Computed values

Within DD-PBE0 on HSE06 geometries, a Be_Si center in β-SiC (3C polytype, charge 0, spin 1, about C2v symmetry, nucleus: Si with 4 C at 1.86 to 1.89 Å, 3.66 Å from the atom with the most spin, mean of 2 alike) (remark: the isotropic part lacks core polarization) is found to have an isotropic part of the ²⁹Si hyperfine tensor of 3.31 MHz and an axial spin-dipolar term b of the ²⁹Si A-tensor (A∥ = a_iso + 2b) of -0.27 MHz.

Within DD-PBE0 on HSE06 geometries, a Se_Si-Se_Si pair in diamond cubic Si (charge +1, spin 1/2, about D3d symmetry, nucleus: Si with 4 Si at 2.35 to 2.36 Å, 5.86 Å from the atom with the most spin, mean of 12 alike) (remark: probably depends on the cell's size; sensitive to the k-mesh; the isotropic part lacks core polarization) is found to have an isotropic part of the ²⁹Si hyperfine tensor of -9.93 MHz and an axial spin-dipolar term b of the ²⁹Si A-tensor (A∥ = a_iso + 2b) of -0.36 MHz.